Simulation summary

A two-dimensional (2D) nanosheet of MoWSSe3 (space group Pmc21) (2L) was studied in HSE12+SOC, where its calculated bandgap energy equals 1.78 eV.